First-principles data

Sr4AsP2 (I-42d, tetragonal) / r2SCAN+rVV10 / bulk modulus: 44 GPa
CsRbOsF6 (P312, trigonal) / r2SCAN meta-GGA / avg. Bader vol. (Cs): 38.3 Å3 / avg. Bader vol. (Rb): 26.2 Å3 / avg. Bader vol. (Os): 12.2 Å3 / avg. Bader vol. (F): 17.2 Å3